HSE06 ΔSCF on r2SCAN+rVV10 geometries gives an F atom (bonded to C; one of 6 alike) of intact adsorbed hexafluoroacetylacetone (enol) on hydroxylated (0001) slab of wurtzite ZnO (bridging OH: 5.6 nm⁻²) (adsorbed at an areal density of 0.92/nm²) (remark: its lab check passed, but had no case like this; the slab has an unscreened polarization field; the slab's own field lowers the top's lines by roughly 0.2 eV against the substrate's; a bond of the surface opens) a F 1s core ionization energy (relative to the vacuum level of the surface with no adsorbate, calibrated using one experimental peak) of 691.22 eV.